formula & method & log10(k$_{1}$/s⁻¹), forward step, T = 200 °C & log10(k$_{1}$/s⁻¹), forward step, T = 300 °C & log10(k$_{1}$/s⁻¹), forward step, T = 400 °C \\
\hline
N(CH$_{3}$)$_{3}$ transfer from adsorbed AlH$_{2}$(N(CH$_{3}$)$_{3}$) to the Ir(111) surface (leaving adsorbed AlH$_{2}$) & harmonic transition-state theory on RPBE//rev-vdW-DF2 & -1.8 & 0.9 & 2.8 \\